First-principles data

Compound  Space group  Method  Average volume per atom [Å³ per atom]
rhombohedral Al₆BAs₇  No. 160  GFN1-xTB (tight binding)  20.5